Computed values

Compound  Symmetry  Method  Frequency of the lowest Γ-point optical mode (negative values denote imaginary frequencies) [cm⁻¹]
rhombohedral ordered Nb0.5Ta0.5C  R3m, no. 160  PET-OMAD-S (machine-learned potential)  101.9